DFT results

formula; space group; case; method; remark; result
Ta2C; P-3m1; Li on Ta's site; PBEsol on r²SCAN geometries; not checked against measurements; heat of solution of lithium (references: bulk Li and bulk Ta) 3.12 eV
excess Sn atom in non-crystalline Hf41Si11N48; -; geometry-optimized from the largest cavities, site average; r2SCAN; "not checked against measurements; a learned potential made the glass"; E_sol (ref. bulk Sn) 1.42 eV
RuSi; Pm-3m; Mo on Ru's site; r2SCAN; "not checked against measurements; may not be converged with the cell's size"; heat of solution of molybdenum (references: bulk Mo and bulk Ru) 0.77 eV
zirconium diboride (ZrB2); P6/mmm, No. 191; Mn_Zr center, element-rich limits at μ_i = μ_i(pure element) or where a vacancy formation energy reaches zero, other compounds neglected; r2SCAN; "not checked against measurements; may not be converged with the cell's size"; "dissolution energy of Mn from bulk Mn (Zr-rich) 3.05 eV; dissolution energy of Mn from bulk Mn (B-rich) -0.15 eV"
ditantalum nitride (Ta2N); P-31m, No. 162; Ga_N center, most stable of the symmetry-inequivalent sites; RPBE on r²SCAN geometries; not checked against measurements; dissolution energy of Ga with bulk Ga and N2 as reference states 5.85 eV
amorphous La2O3 network; -; one He atom, energetically preferred site in one glass model, centered 0.63 Å from the nearest atom of the unperturbed network, closest approach He–La at 2.69 Å; PBE0-D3(BJ) on r²SCAN+rVV10 geometries; "not checked against measurements; a learned potential made the glass; bonds of the glass change; counted from a lower form of the glass"; E_sol (vs. free gas, < 0 if bound) 0.22 eV
MoN; Pnma; He trapped at a vacancy of N, He next to 4 Mo and 3 N, including the vacancy's formation, He taken from He gas, removed N referred to the pure element; PBEsol on rescaled r²SCAN geometries; "not checked against measurements; the defect's cell may have distorted, which slightly raises its energy"; "solution energy E_sol excluding zero-point energy 5.78 eV; ΔE_sol (with r2SCAN ZPE correction) 5.88 eV"
tantalum nitride (TaN); P-6m2, No. 187; Ca_Ta center, element-rich limits at μ_i = μ_i(pure element) or where a vacancy formation energy reaches zero, other compounds neglected; r2SCAN; "not checked against measurements; a structure wasn't relaxed in its final electronic state"; "dissolution energy of Ca from bulk Ca (Ta-rich) 2.87 eV; dissolution energy of Ca from bulk Ca (N-rich) 0.22 eV"
rhodium silicide (RhSi); Pnma, No. 62; W_Rh center; PBEsol on r²SCAN geometries; not checked against measurements; heat of solution of tungsten (references: bulk W and bulk Rh) 2.44 eV
titanium diboride (TiB2); P6/mmm, No. 191; nitrogen trapped by the titanium vacancy, vacancy creation plus N insertion beside 2 B, NH3 dissociating to supply N and give off H2, removed Ti at the pure element's chemical potential; RPBE on rescaled r²SCAN geometries; not checked against measurements; "solution energy E_sol excluding zero-point energy 8.73 eV; ΔE_sol (with r2SCAN ZPE correction) 8.31 eV"
amorphous Zr2Al2O7 network; -; one N2 molecule, energetically preferred site in one glass model, centered 2.17 Å from the nearest atom of the unperturbed network, closest approach N–Zr at 2.47 Å; rev-vdW-DF2 on r²SCAN+rVV10 geometries; "not checked against measurements; a learned potential made the glass; bonds of the glass change; for the intact gas, which may also react with the glass"; E_sol (vs. free gas, < 0 if bound) 1.14 eV
ditungsten carbide (W2C); P-31m, No. 162; Sn_i center; RPBE on r²SCAN geometries; "not checked against measurements; a lower, disordered structure isn't counted"; dissolution energy of Sn, referenced to bulk Sn 8.19 eV